First-principles data

chalcopyrite silver indium sulfide (I-42d, no. 122) / an optimally tuned hybrid (PBE-based, with a spin-orbit correction) / theoretical energy difference ΔEg between the smallest direct and fundamental band gaps using the optimally tuned (OT) hybrid 0.00 eV